Computed values

## Y2PdTe (R3m)
GGA-PBEsol results
remark: without LO-TO splitting
highest zone-center phonon: 179 cm-1

## ordered Mg<sub>0.2</sub>Zn<sub>0.8</sub>O (I-4m2)
r2SCAN meta-GGA results
remark: without LO-TO splitting
highest zone-center phonon: 624 cm-1

## AsSCl (P2<sub>1</sub>/m)
r2SCAN+D4 results
hole mass (harmonic mean over directions): 1.237 m_e

## In<sub>3</sub>Ga<sub>2</sub>Tl<sub>2</sub>P<sub>7</sub> (R3m)
HSE03 results
electron effective mass: 0.05 m_e

## ordered Ga<sub>0.6</sub>In<sub>0.4</sub>As<sub>0.8</sub>Sb<sub>0.2</sub> (Imm2)
HSE06 hybrid DFT results
electron effective mass: 0.03 m_e

## SnPbSi (P-3m1)
DFT-LDA results
bulk modulus: 44 GPa

## BaRuGa3 (I4mm)
GGA-PBEsol results
volume: 22.2 Å³/atom

## YZrPb (P4/nmm)
vdW-DF-C09 results
density of states within about 0.4 eV of the Fermi level: 0.827 states/eV per atom

## ordered SnPtS<sub>3.5</sub>Te<sub>0.5</sub> (Cm)
r2SCAN meta-GGA results
formation energy: -0.48 eV/atom

## BaMgZn (P4/nmm)
GGA-PBEsol results
elastic constant C44: 14.51 GPa
Drude plasma energy (mean over directions): 3.893 eV
Drude plasma energy (in the basal plane): 4.554 eV
Drude plasma energy (along c): 1.994 eV
resistivity times mean free path, ρλ (mean over directions): 16.50 10⁻¹⁶ Ω m²
resistivity times mean free path, ρλ (in the basal plane): 12.10 10⁻¹⁶ Ω m²

## Zr<sub>6</sub>Al<sub>2</sub>GaC<sub>3</sub> (C2/m), -2% isotropic strain within the (001) plane
r2SCAN meta-GGA results
remark: without LO-TO splitting
highest zone-center phonon: 611 cm-1

## SrSbAs (P3m1)
AM05 results
volume: 29.1 Å³/atom

## ordered Sr<sub>1.5</sub>Ca<sub>0.5</sub>AuSb (P-4m2)
HSE06 hybrid DFT results
highest zone-centre vibration of the computed cell: 175.9 cm⁻¹
energy of mixing from Sr2AuSb and Ca2AuSb in the Fm-3m structure: 8.036 meV/atom

## Zr<sub>3</sub>S<sub>4</sub>Te<sub>2</sub> (P3m1)
optB88-vdW results
density of states within about 0.2 eV of the Fermi level: 0.256 states/eV per atom

## Ga<sub>4</sub>BP<sub>5</sub> (R3m)
GGA-PBEsol results
electron effective mass: 0.24 m_e

## ZrZnAg (P4/nmm)
r2SCAN meta-GGA results
formation energy: -0.12 eV/atom

## Hf<sub>2</sub>Nb<sub>2</sub>CN<sub>3</sub> (Pmm2)
GGA-PBEsol results
density of states within about 0.2 eV of the Fermi level: 0.328 states/eV per atom
shear modulus (Hill average): 154.8 GPa
Young's modulus (Hill average): 395.7 GPa
Poisson's ratio (Hill average): 0.278
longitudinal speed of sound in a polycrystal: 6.728 km/s
transverse speed of sound in a polycrystal: 3.729 km/s

## MgSiPAs (Cc)
GGA-PBEsol results
bulk modulus: 69 GPa

## Cd<sub>2</sub>YSbO<sub>6</sub> (R3)
GGA-PBEsol results
remark: without LO-TO splitting
highest zone-center phonon: 687 cm-1

## Sc<sub>2</sub>Ir<sub>3</sub>Ga (R-3m)
HSE06 hybrid DFT results
remark: doubtful: it includes the strain energy of another functional's geometry
formation energy: -0.94 eV/atom

## V6AlZn (Amm2)
r2SCAN meta-GGA results
resistivity at 300 K: 101.2 μΩ cm

## Sn<sub>2</sub>Hg<sub>2</sub>ZnS<sub>5</sub> (R3m)
r2SCAN meta-GGA results
volume: 27.7 Å³/atom

## ordered BiSbSTe<sub>1.5</sub>Se<sub>0.5</sub> (Cm)
r2SCAN+D3(BJ) results
remark: doubtful
electron effective mass: 0.20 m_e

## RbTaF6 (Fm-3m)
GGA-PBEsol results
remark: without LO-TO splitting
highest zone-center phonon: 681 cm-1